Computed values

- hydroxylated monoclinic ZrO2(-111), with 4.5 bridging OH per nm², Br atom (bonded to Hf, and to Zr of the surface; accepting an H bond from O; one of 2 alike) of intact adsorbed HfBr4, coverage 0.75 per nm²: PBEsol ΔSCF on r2SCAN+rVV10 geometries (remark: its lab check passed, but had no case like this; a bond of the surface opens) Br 3d5/2 core-level binding energy (CLBE, from the surface's pre-adsorption vacuum level, aligned to one measured peak) 73.76 eV
- bromine-passivated Si(100)-2×1 surface with a single Br on every dimer atom, surface Br atom (bonded to In of the adsorbate; 3.0 Å above the adsorbate-free surface's top heavy atom) beside reacted InMe3 (split into C2H6BrIn (with Br from the slab, with no bond to the surface) and CH3 (on Si)), surface coverage 0.85 nm⁻²: PBEsol ΔSCF on r2SCAN+rVV10 geometries (remark: its lab check passed, but had no case like this; other products may be lower) Br 3d5/2 core-level binding energy (CLBE, from the surface's pre-adsorption vacuum level, aligned to one measured peak) 73.41 eV